Mg3ZnSe4 [P-43m] / GGA-PBEsol / harmonic mean of the directional hole effective masses 0.415 m₀ / Voigt–Reuss–Hill shear modulus 17.07 GPa / Young's modulus (Voigt–Reuss–Hill average) 46.12 GPa / highest Γ-point phonon frequency of the simulation cell 305.0 1/cm / enthalpy of mixing ΔH_mix from the F-43m end members ZnSe and MgSe 11.88 meV/atom / isotropic Poisson ratio (VRH) 0.351
YGaSc3InN6 [Cm] / GGA-PBEsol / harmonic mean of the directional hole effective masses 0.599 m₀ / enthalpy of mixing ΔH_mix from the Cm end members Y2Sc3InN6 and Ga2Sc3InN6 8.021 meV/atom
Y2Sc6AlInN10 [Pm] / LDA (remark: doubtful: the gap is so narrow that the bands may be inverted) / harmonic mean of the directional hole effective masses 0.728 m₀
Bi4Sb4SeSTe10 [P1] / GLLB-SC / harmonic mean of the directional hole effective masses 0.085 m₀